Al6Cu2Ru [I4/mmm] (P = 3 GPa) was studied in DFT (r2SCAN), where its length of lattice vector a equals 4.028 Å, its length of lattice vector c equals 17.43 Å, its D_calc equals 4.582 g cm⁻³, its mean NN distance equals 2.474 Å, its shortest Al–neighbor distance in the first coordination shell equals 2.452 Å and its first-shell Al bond distance (max.) equals 2.507 Å.
NbRuN2 [P-6] was studied in PET-OMat-S (machine-learned potential), where its atomic volume equals 11.2 Å³ per atom.
ordered Sn1.5Ge1.5N4 [Pm] was studied in HSE06@PBE, where its calculated lowest direct bandgap equals 1.927 eV.
Within DFT (PBEsol), Pt3NbS4Se4 [P3m1] is found to have a DOS near EF (about ±0.4 eV) of 0.588 states/eV per atom.
Within MACE-MPA-0 (machine-learned potential), TiRuHfN3 [P3m1] is found to have a Voigt–Reuss–Hill shear modulus of 58.66 GPa, an E_Hill of 156.5 GPa, an elastic tensor component C11 of 311.6 GPa, an elastic tensor component C12 of 188.5 GPa, an elastic tensor component C13 of 85.11 GPa and an elastic tensor component C33 of 179.9 GPa.
Within r2SCAN0, ordered Ba0.5Ca0.5ZrO3 [P4/mmm] is found to have a calculated lowest direct bandgap of 6.334 eV.
Within DFT (PBEsol), HfBa2Te4 [I4/mmm] ((001) plane strained biaxially by +2.4%) is found to have a length of lattice vector a of 5.622 Å, a length of lattice vector c of 17.01 Å, a D_calc of 5.952 g cm⁻³, a mean NN distance of 2.972 Å, a shortest Te–neighbor distance in the first coordination shell of 2.811 Å and a first-shell Te bond distance (max.) of 2.852 Å.
S (elemental sulfur) [P3_121] was studied in r2SCAN+rVV10, where its energy per atom referenced to the Pm-3m structure equals -572.9 meV/atom.
InGaSe3 [R-3c] was studied in DFT (PBEsol) (remark: doubtful: it includes the strain energy of another functional's geometry), where its ΔHf equals -0.35 eV/atom.
NiPt2Fe [P4/mmm] was studied in DFT (r2SCAN), where its atomic volume equals 13.5 Å³ per atom.
Within optB88-vdW, ordered Si0.5Sn0.5 [Pm-3m] is found to have a DOS near EF (about ±0.2 eV) of 0.582 states/eV per atom, a ⟨vF⟩ of 13.20 10⁵ m/s and an energy per atom referenced to the R-3m structure of 363.7 meV/atom.
Within HSE06@PBE, ZnTe (zinc telluride) [P6_3mc] is found to have a calculated lowest direct bandgap of 2.232 eV. In experiments on ZnTe (F-43m), the band gap is 2.26 eV (bulk).